H at the Σ3 (110) twist grain boundary in bcc Mo (interstitial, 2.37 solute atoms per nm²) was studied in LAK + Landauer transport (remark: the same calculation in r2SCAN missed its lab check on pure metals' clean boundaries; may not be converged), where its solute-induced increase in specific grain boundary resistance equals 0.043 fΩ m², its RA product equals 0.835 fΩ m², its mean electron reflection probability equals 48.1 % and its Landauer conductance divided by cross-sectional area equals 0.5765 ×10¹⁵ S/m².